First-principles data

When PbRuTeO₆ (P312) is calculated with PBEsol, the lowest optical phonon at the zone centre (negative if imaginary) is 79.73 cm⁻¹.

We ran PBE0 on Se at the O position (Se(O)) in SbFeO₂F₂ (C2/c) (1 in 12) and found that its calculated widest gap near the Fermi level is 2.535 eV, its calculated gap between filled and empty levels is 2.535 eV, its net spin moment of the cell is 0.000 μB and its largest spin moment on one atom is 4.226 μB.

We ran HSE06 on the (100) surface of Na2CdTiO4 (I-4) (5.1 Å film) and found that its calculated smallest direct gap is 3.857 eV.

When the InGa₃Al₂P₆ (100) surface (C2) (11.7 Å film) is calculated with BEEF-vdW (remark: doubtful: it includes the strain energy of another functional's geometry), the surface energy is 0.89 J/m².

When the Pt₂Au₃Ag₂ (100) surface (C2/m) (9.5 Å film) is calculated with r2SCAN+SOC, the work function is 5.21 eV.

We ran HSE06 on the Cs₂PoCl₂Br₄ (101) surface (I4/mmm) (6.3 Å film) and found that its electron affinity is 3.16 eV.

When Ge₆TeSeS₄ (Cm) is calculated with PBEsol, the formation energy is -0.24 eV per atom.

We ran HSEsol on the Mg₂CdZnO₄ (112̄0) surface (P3m1) (5.0 Å film) and found that its calculated smallest direct gap is 3.086 eV.

When a neutral La self-interstitial (Laᵢ) in LaAu₆Si₂ (P4/mmm) (36-atom cell) is calculated with r2SCAN, the largest shift of a host atom is 3.589 Å.

We ran vdW-DF-cx on the Sc₅PtAu₄ (110) surface (P4/mmm) (4.7 Å film) and found that its work function is 2.99 eV.

When WO₃ (tungstic oxide) (P6₃22) is calculated with r2SCAN, the lattice constant a is 4.926 Å, the lattice constant c is 4.527 Å, the density is 8.093 g/cm³, the mean distance to the nearest neighbour is 1.914 Å and the mean distance from W to its 6 nearest neighbours is 1.914 Å. In experiments on WO3 (P21/c), the density is 7.16 g/cm³.

We ran HSE06 on Zn₃Cd₃S₂SeTe₃ (Cm) and found that its calculated band gap is 1.54 eV.